Simulation summary

r2SCAN on HSE06 geometries gives the P–P complex (P_C–P_Si) in 4H-SiC (4H polytype, charge +1, spin 1/2, on the hexagonal site of C and the quasi-cubic site of Si, about Cs symmetry, nucleus: C with 4 Si at 1.88 to 1.89 Å, 4.49 Å from the atom with the most spin, mean of 2 alike) (remark: this charge is never the stable one) a net unpaired spin inside the atomic Voronoi polyhedron of 0.010 electrons. PBEsol on HSE06 geometries gives the Sr–W complex (Sr_Hf–W_Hf) in monoclinic HfO₂ (charge +1, spin 1/2, about C1 symmetry, nucleus: Hf with 7 O at 2.01 to 2.49 Å, 2.03 Å from the atom with the most spin) (remark: this charge is never the stable one) a net unpaired spin inside the atomic Voronoi polyhedron of -0.010 electrons.